Calculated properties

| crystal | space group | system | method | remark | vertical emission energy for radiative hole capture at charge state +1 [eV] | vertical excitation energy from the VBM to the defect level, initial charge state +2 [eV] |
|---|---|---|---|---|---|---|
| monoclinic HfO2 | P21/c, monoclinic | arsenic incorporated on the oxygen sublattice, O site with Hf coordination number 3 and average bond distance 2.08 Å, supercell moment 1 μB for charge +2, 0 μB for charge +1, metastable atomic arrangement for charge +1 | DFT-r2SCAN | it has rearranged away from the named sites; one charge is never the lowest (negative U); the host also self-traps holes; such energies were too low in their lab check | 1.15 | 2.90 |